Computed values

r²SCAN+rVV10 predicts that Cs2PdAs2 [Cmcm] has a phonon cutoff frequency of 291 cm-1, a ⟨ω_ph⟩ of 103 cm-1, an equivalent Debye temperature for the first phonon frequency moment of 198 K, a max. phononic bandgap width of 47 cm-1, a zero-point energy correction of 19.2 meV atom⁻¹ and a constant-volume specific heat (Cv, 298 K) of 0.232 kJ/(kg K).
PBEsol+SOC gives Al4GaAu3Y2 [P-4m2] an electron-phonon interaction constant λ_el-ph of 0.42, a proportion of the total e-ph coupling strength λ carried by the three lowest-lying branches of 28 %, a superconducting T_c of 0.29 K, an anisotropic superconducting transition temperature of 0.32 K, a superconducting transition temperature from the McMillan formula of 0.36 K and a Tc (Allen-Dynes) of 0.37 K.